Simulation summary

| compound | symmetry | system | method | result | experiment |
|---|---|---|---|---|---|
| SnP2Se6 | R3, no. 146 | - | HSE06 | calculated smallest direct gap 1.35 eV | - |
| K3BiF6 | R3, no. 146 | - | HSE06 | calculated smallest direct gap 6.31 eV; ρ 3.58 g/cm³; energy above the convex hull of competing phases -1 meV/atom | - |
| cesium lead trichloride (CsPbCl3) | P2_13, no. 198 | - | HSE06 | calculated smallest direct gap 4.09 eV | - |
| TlSe-type thallium indium selenide | - | - | HSEsol | calculated smallest direct gap 0.95 eV; calculated band gap including spin-orbit coupling 0.74 eV; ρ 7.25 g/cm³; energy above the convex hull of competing phases -47 meV/atom | smallest direct gap = 1.36 eV (TlSe type, single crystal, forbidden direct transition, extrapolated to zero pressure, optical absorption), band gap = 1.21 eV (single crystal, indirect), density = 7.18 g/cm³ (tetragonal, single crystal, 293 K) |
| FeOCl·H2O | P2_1, no. 4 | - | r2SCAN+rVV10 | calculated smallest direct gap 2.19 eV | - |
| trilithium niobate (Li3NbO4) | P-43m, no. 215 | - | HSE06 | calculated smallest direct gap 7.05 eV | - |
| Cu2PdCl4 | P1 | no spin | HSEsol | calculated smallest direct gap 1.60 eV; ρ 4.30 g/cm³ | - |
| La2CoFeO6 | R-3 | - | PBE | calculated smallest direct gap 0.62 eV | - |